DFT results

At the rev-vdW-DF2 level, the fragmentation Ta(NH3)Br2(a) → TaBr2(a) + NH3(a) on (10-11)-oriented ε-TaN with nitrogen termination shows a Ta-N distance in the transition state (breaking bond) of 2.73 Å, a magnitude of the transition state's imaginary frequency (rigid slab) of 165 cm-1, a net Bader charge on the adsorbate in the transition state of 0.49 e and a zero-point correction to the forward barrier of -0.02 eV.
According to rev-vdW-DF2, the fragmentation of surface-bound Ta(CH3C(CH2)(CH3)N) into adsorbed atomic tantalum and adsorbed CH3C(CH2)(CH3)N on the silicon-terminated TaSi2(10-12) facet (remark: the saddle has no imaginary mode on a rigid slab; the surface itself rearranges) has a Ta-N distance in the transition state (breaking bond) of 2.96 Å, a net Bader charge on the adsorbate in the transition state of -1.08 e and a zero-point correction to the forward barrier of 0.00 eV.
According to rev-vdW-DF2, the reaction Ta((CH3)3CN)(N(CH3)2)3* + H* → Ta((CH3)3CN)(N(CH3)2)2* + HN(CH3)2* on Al-terminated Al3Ta(110) has a Ta-N distance in the transition state (breaking bond) of 3.77 Å, a N-H distance in the transition state (forming bond) of 1.53 Å, a magnitude of the transition state's imaginary frequency (rigid slab) of 1072 cm-1 and a zero-point correction to the forward barrier of -0.11 eV.